[PET-OMat-S (machine-learned potential)] Ni2CoSi6 (I4/mmm): atomic volume = 13.0 Å3/atom
[PBE+D3(BJ)] 2H-WSSe, 2D slab, 2-layer (remark: doubtful): electron affinity χ = 3.29 eV
[GGA-PBE] Sn3Ce, (111)-oriented slab, ~8 Å thick, outermost Ce replaced by La: mean nearest-neighbour (NN) spacing = 3.307 Å, geometric thickness (center to center of the outermost atoms) = 5.654 Å, nearest-neighbor distance between a substituted site and the rest of the film = 3.269 Å
[LDA] Al2PSb (Cm), (010) surface, 4.1 Å film: calculated minimum direct energy gap = 1.861 eV
[MACE-MPA-0+D3(BJ) (machine-learned potential)] H4CdZnO4 (P2/m): atomic volume = 9.2 Å3/atom
[GGA-PBEsol] ordered InP0.5As0.5 (P3m1), selenium at the phosphorus position (Se_P) (site 2 of 3), 1 out of 9: unit-cell parameter a = 4.244 Å, c = 20.78 Å, mean dopant-site bond length (CN = 4) = 2.740 Å, ΔV_atom/V_atom = 1.514 %
[r²SCAN] NiCoRu(11-20) surface (P3m1), 5.1 Å slab: total magnetic moment per atom = 1.18 Bohr magnetons per atom
[GGA-PBEsol] Ir2TiHfSi4 (Pm), platinum at the iridium position (Pt_Ir) (site 1 of 2), 1 out of 8: average DOS within approximately ±0.4 eV of the Fermi level = 0.492 states/eV per atom
[GGA-PBEsol] NbTaAsP (Imm2), neutral niobium monovacancy (V_Nb), 36-site supercell: average nearest-neighbor outward relaxation at the defect site = -0.035 Å, maximum atomic displacement in the host lattice = 0.121 Å
[GGA-PBEsol] WSiC2 (R3m): Debye temperature (elastic) = 540.2 K
[GGA-PBE] Sr2RbCsCl6 (Amm2): total (electronic + ionic) dielectric constant = 6.8
[MACE-MPA-0 (machine-learned potential)] In2Sc2YN5 (C2/m), neutral scandium antisite on the indium site (Sc_In), 30-atom supercell, referenced to the pure elements: formation energy = -4.46 eV
[Tersoff (force field)] zinc-blende gallium nitride(110) surface (F-43m), 20.7 Å slab: surface energy = 2.04 J/m²
[LDA] argutite (germanium dioxide), neutral interstitial hydrogen atom (H_i), supercell size: 24 atoms, chemical potential limit: Ge-rich (remark: doubtful: it includes the strain energy of another functional's geometry): formation energy = 0.94 eV
[r²SCAN] ruthenium(0001) surface, 8.6 Å slab: surface energy = 2.82 J/m²
[GGA-PBE] Ga4CdMgO8 (F-43m), neutral gallium monovacancy (V_Ga), 28-site supercell: maximum atom-resolved spin moment = 0.428 Bohr magnetons